With r2SCAN meta-GGA, we obtain for Na₅AgS₃ in C2/c, #15 a hull distance of 36 meV per atom, a cohesive energy E_c of 2.97 eV atom⁻¹ and a density of 2.66 g/cm³.

With r2SCAN+U, we obtain for Na₂TlCeI₆ in R3, #146 a V_zz at the Tl nucleus of 2.54 ×10²¹ V/m² and a (V_xx − V_yy)/V_zz at the Tl site of 0.00.

With r2SCAN meta-GGA, we obtain for CaY2Ni9 in R3m a mean atomic volume of 14.1 Å^3/atom.

When CdP2O6 (orthorhombic, P212121) is measured, the density is 3.88 g/cm³ (X-ray diffraction). With r2SCAN meta-GGA, we obtain for cadmium metaphosphate (CdP₂O₆) in Pbca, #61 a hull distance of 0.0 meV per atom, a cohesive energy E_c of 4.94 eV atom⁻¹ and a density of 3.86 g/cm³.

With r2SCAN meta-GGA, we obtain for Cu₃VTe₃S in R3m, #160 a Te 5p orbital occupancy per atom of 4.5, a DOS-weighted average of E − E_VBM over occupied Te 5p states of -3.17 eV, a S 3p orbital occupancy per atom of 4.7 and a DOS-weighted average of E − E_VBM over occupied S 3p states of -4.42 eV.

Calculations on RbPaTiO₅ in C2/c, #15 with r2SCAN meta-GGA yield an E_f of -3.32 eV atom⁻¹.

With r2SCAN+rVV10, we obtain for the 121Sb nuclear gamma resonance (NGR) spectrum of CoPtSb₆ in C2/m, #12 a mean IS (vs. InSb) of -0.98 mm/s.

With r2SCAN meta-GGA, we obtain for Sc₄PdZn₂Ga in R3̄m, #166 a plasma frequency of 3.80 eV, a root mean square (RMS) electron velocity on the Fermi surface of 4.20 ×10⁵ m/s, an electrical resistivity times electron MFP of 15.6 ×10⁻¹⁶ Ω m², a lowest plasma frequency ω_p of 3.79 eV, a largest principal plasma frequency of 3.80 eV and a resistivity × MFP along the best axis of 15.5 ×10⁻¹⁶ Ω m².

With r2SCAN meta-GGA, we obtain for La₂NiGe₃ in Pmm2, #25 an interband ε_2 at 0.5 eV of 33, an interband ε_2 at 0.75 eV of 37, an interband ε_2 at 1 eV of 29, an interband ε_2 at 1.25 eV of 31, an interband ε_2 at 1.5 eV of 24 and an interband ε_2 at 2 eV of 17.

Calculations on RaAc₂PdO₅ in P4/mbm, #127 with r2SCAN meta-GGA yield a shortest Pd–O distance of 2.02 Å, a shortest Ac–O distance of 2.44 Å and a shortest Ra–O distance of 3.02 Å.

With r2SCAN meta-GGA, we obtain for NiIr in I4₁/amd, #141 an inverse volume compressibility of 290 GPa.

Calculations on ScMgPt₄Ga₂ in P4/mmm, #123 with r2SCAN meta-GGA yield a Ga 4p orbital occupancy per atom of 2.5 and a normalized first moment of the occupied Ga 4p projected density of states about E_F of -4.27 eV.

Calculations on Mo₂FeNi in P4/mmm, #123 with r2SCAN meta-GGA yield a shortest Fe–Ni distance of 2.65 Å and a Mo–Mo nearest-neighbor distance of 2.65 Å.

Calculations on MnAsTe₄ in P2/m, #10 with r2SCAN+rVV10 yield a plasma frequency of 2.98 eV, a root mean square (RMS) electron velocity on the Fermi surface of 4.20 ×10⁵ m/s, an electrical resistivity times electron MFP of 25.2 ×10⁻¹⁶ Ω m², a lowest plasma frequency ω_p of 2.63 eV, a largest principal plasma frequency of 3.40 eV and a resistivity × MFP along the best axis of 20.1 ×10⁻¹⁶ Ω m².

With r2SCAN shifted to the HSE06 gap, we obtain for LiLa₄PdO₈ in Cmmm, #65 a static index of refraction (electronic only) of 2.50, an electronic dielectric constant of 6.26, an optical constant n at 589 nm of 1.68, a Δn (long-wavelength limit) of 0.509, a birefringence at a wavelength of 589 nm of 0.474 and a direct absorption onset at α = 1 μm⁻¹ of 1.24 eV.

With r2SCAN meta-GGA, we obtain for CeGa2Al2 in I4/mmm a Ce 5d orbital occupancy per atom of 2.2, a normalized first moment of the occupied Ce 5d projected density of states about E_F of -2.50 eV, a Ce 4f orbital occupancy per atom of 1.2, a normalized first moment of the occupied Ce 4f projected density of states about E_F of -0.31 eV, a Ga 4s orbital occupancy per atom of 1.0 and a normalized first moment of the occupied Ga 4s projected density of states about E_F of -7.09 eV.

Calculations on Ti₆O₁₁ in P1̄, #2 with r2SCAN+U shifted to the HSE06 gap yield a principal refractive index at 589 nm (axis inclined 22° to c) of 1.43, a refractive index for 589 nm light polarised at an angle of 43° to the b-axis of 2.03 and an index of refraction at 34° to the a-axis for a wavelength of 589 nm of 2.26.

With r2SCAN meta-GGA, we obtain for Ag₃RhF₆ in C2/m, #12 an energy separation between the two highest valence bands of 0.03 eV.

With r2SCAN+U, we obtain for NiPt₂O₆ in P3̄1m, #162 an O NQCC (absolute value) of 6.26 MHz and a maximum oxygen nuclear quadrupole resonance (NQR) frequency of 1.85 MHz.

With r2SCAN meta-GGA, we obtain for SrRh(BO3)2 in R-3 a bulk resistivity times mean free path along the axis where the product is largest of 219 ×10⁻¹⁶ Ω m² and a spin polarization P of the electric current of -100 %.

Calculations on Cu₄MgGa₂Al₂O₄(AsO₄)₄ in P1, #1 with r2SCAN+U yield a V_zz at the Mg nucleus of 1.99 ×10²¹ V/m², a (V_xx − V_yy)/V_zz at the Mg site of 0.24, a Mg NQCC (absolute value) of 9.59 MHz and a maximum magnesium nuclear quadrupole resonance (NQR) frequency of 2.84 MHz.

Calculations on MgCoGe in Pnma, #62 with r2SCAN meta-GGA yield an E_f of -0.20 eV atom⁻¹.

With HSE06 hybrid DFT, we obtain for CeTh2O6 in P-3m1 a computed minimum direct band gap of 3.61 eV, a computed energy gap including spin-orbit interaction of 3.40 eV and a computed minimum direct band gap with spin-orbit coupling of 3.46 eV.

Calculations on cobalt niobate (CoNb₂O₆) in C2/m, #12 with r2SCAN+U shifted to the HSE06 gap yield a direct absorption onset at α = 1 μm⁻¹ of 4.37 eV, a computed blueshift of the absorption onset from the bandgap of 0.21 eV, a direct absorption onset at α = 10 μm⁻¹ of 4.97 eV, a direct absorption coefficient at 589 nm of 0.00 per μm and a limiting efficiency of a 0.5-micrometre-thick solar cell based on the direct absorption spectrum of 0.0 %.